With ωB97M-V//ωB97X-D3(BJ), we obtain for the dissociation of AlBrI into AlI and Br in the gas phase (remark: not checked against measurements) a bond dissociation energy (BDE) at 0 K of 2.21 eV.
With CCSD(T)//ωB97X-D3(BJ), we obtain for gaseous RuF3Cl (name: chlorotrifluororuthenium) (remark: not checked against measurements) a vertical detachment energy of the anion of 4.70 eV.
With r2SCAN+rVV10, we obtain for the (110) surface of rock salt (Fm-3m) MgO (with water at a chemical potential of -1.0 eV from a free molecule's energy at 0 K, lowest termination found) (remark: this method missed its lab check) a surface energy of 0.94 J/m².
With rev-vdW-DF2, we obtain for Al(CH3)2 adsorbed on the Mo (110) facet (remark: some starts fell apart, so it may be short-lived) a net QTAIM charge on the adsorbate of 0.14 e, an adsorption-induced work function shift Δφ for a surface area of 1.12 nm² per adsorbate of -0.24 eV and a largest harmonic frequency of the adsorbed species of 3028 cm^-1.
Calculations on a Ga atom (neighbours O at 1.83, 1.84, 1.85 and 1.86 Å; nearest metal Zn at 2.90 Å) in amorphous InGaZnO4 (cooled at 3 K/ps) (defect-free, quenched sample 7) with LAK ΔSCF on r2SCAN geometries (remark: not checked against measurements; a learned potential made the glass) yield a Ga 2p binding energy relative to the average for gallium in the defect-free film of -0.32 eV.
Calculations on a substitutional nitrogen impurity (N_O) in amorphous In-Ga-Zn-O of composition In:Ga:Zn = 2:2:1 (net defect charge -1, nitrogen as nitride, bound to gallium at 1.98 Å and to three indium atoms at 2.07, 2.07 and 2.14 Å) with r²SCAN (remark: a learned potential made the glass) yield a highest harmonic wavenumber of the defect with the host atoms frozen of 730 cm^-1 and a q_Bader of that N of -1.54 e.
Calculations on electron-impact cracking of AlCl(OH2) gas to Al(OH2)⁺ + Cl + 2e⁻ with CCSD(T)//ωB97X-D3(BJ) (remark: not checked against measurements) yield a thermochemical onset at 0 K of 10.22 eV.
Calculations on an O vacancy holding one H (charge 0; as H on metal; the missing O was bonded to 2 Ga and 1 Zn; nearest metals In at 1.9 Å, Zn at 2.2 Å, Ga at 2.7 Å, In at 3.0 Å and Ga at 3.1 Å) in a-InGaZnO (In:Ga:Zn = 1:1:2) with HSE06 on r2SCAN geometries (remark: not checked against measurements; a learned potential made the glass; it may ionize in a larger cell; this form is never the stable one in HSE06) yield an rms EPR linewidth ΔB_rms (whole pattern, In, Ga and H hyperfine structure) of 449.7 mT, an rms EPR linewidth ΔB_rms (whole pattern, In, Ga and H hyperfine structure, top-contributing nucleus left out) of 7.1 mT and a spin participation number divided by the number of atoms in the cell (N ≈ 160) of 0.034.
With binary-encounter-Bethe (BEB) theory on Hartree-Fock orbitals with an ωB97M-V threshold, we obtain for gaseous HfOF2 (name: difluorooxohafnium) (remark: not checked against measurements; Hartree-Fock's electronic state may differ from DFT's) a total ionization cross section at an incident electron energy of 12 eV of 0.155 Å², a total ionization cross section at an incident electron energy of 15 eV of 0.722 Å², a total ionization cross section at an incident electron energy of 20 eV of 1.90 Å², a total ionization cross section at an incident electron energy of 30 eV of 4.05 Å², a total ionization cross section at an incident electron energy of 50 eV of 6.13 Å² and a total ionization cross section at an incident electron energy of 70 eV of 7.00 Å².
With r2SCAN-D4//ωB97X-D3(BJ), we obtain for electron-impact ion-pair formation from gas-phase Co(O2CH) giving Co⁺ + O2CH⁻ (remark: not checked against measurements; the double hybrid and the other functionals disagree) a thermochemical onset at 0 K of 8.44 eV.
With B2GP-PLYP-D3(BJ)//ωB97X-D3(BJ), we obtain for the gas-phase dissociative ionization e⁻ + nHexNH2 → CH3CH2CH2CH2CH2CH2⁺ (rearranged) + NH2 + 2 e⁻ (parent molecule: hexylamine) (remark: this method's mean absolute error is over its lab check's limit) a thermochemical onset at 0 K of 10.36 eV.
With HISS, we obtain for interstitial hydrogen in amorphous indium gallium zinc oxide (In:Ga:Zn = 2:1:3) (site mean) (remark: a learned potential made the glass; not checked against measurements; leaves out levels buried in the valence band, so may be too shallow; some of its traps are shallow in r2SCAN, and may ionise in a larger cell) a filled Kohn-Sham defect level relative to the conduction band minimum (charge -1, as a hydroxyl beside two trapped electrons) of -1.16 eV.
Calculations on the gas-phase reaction Al(CH3CH(CH2)CH3)3 → Al(CH3CH(CH2)CH3) + CH3CH(CH3)CH2CH2CH(CH3)CH3 with CCSD(T)//PBE0-D3(BJ) (remark: not checked against measurements) yield a molar reaction enthalpy at 298 K of 131.9 kJ/mol.
With transition-state theory on HSE06-D3(BJ)//r2SCAN+rVV10, we obtain for the reaction NH2* + BuSH → SBu* + NH3 (BuSH = butanethiol) on (101) surface of α-cristobalite SiO2 at a coverage of 4.9 NH2 nm⁻² (A = 1.63 nm², P = 10 Pa) (remark: r2SCAN+rVV10 missed its lab check on sticking probabilities; a higher saddle may lie on the way; the slab has a lower form; the surface is metastable, as it has a lower form) a lg(r_net / s⁻¹) per site, competing pathways excluded, T = 150 °C of -6.7, a lg(r_net / s⁻¹) per site, competing pathways excluded, T = 250 °C of -5.8, a lg(r_net / s⁻¹) per site, competing pathways excluded, T = 350 °C of -5.2 and a lg(r_net / s⁻¹) per site, competing pathways excluded, T = 450 °C of -4.8.
Calculations on the elementary step CH3CCHCCH2* → CH3CCHCCH* + H* at the Al/Co-terminated (110) surface of CoAl with harmonic transition-state theory on rev-vdW-DF2 (remark: this method missed its lab check on barriers) yield a lg(k_fwd/s⁻¹) at 200 °C of 12.2, a lg(k_fwd/s⁻¹) at 300 °C of 12.4, a lg(k_fwd/s⁻¹) at 400 °C of 12.5 and a log10(k_rev/s⁻¹) at 300 °C, per site at unit coverages of 5.2.
With r2SCAN + a Boltzmann size-effect model, we obtain for hexagonal CaNi2Si [P6_3/mmc, hexagonal] (grain-boundary-free, perfectly rough surfaces (p = 0), orientationally averaged) (remark: not checked against measurements; its bulk resistivity comes from a calculation that missed its lab check) a resistivity of a 5 nm wide square wire at 295 K of 59.9 uOhm cm, a resistivity of a 10 nm wide square wire at 295 K of 38.9 uOhm cm, a resistivity of a 20 nm wide square wire at 295 K of 28.4 uOhm cm and a resistivity of a 50 nm wide square wire at 295 K of 22.4 uOhm cm.